Simulation summary

MoSiGe [P3212] was studied in DFT-HSE06 (remark: doubtful), where its index of refraction at 589 nm equals 5.957 and its k at 589 nm equals 2.461.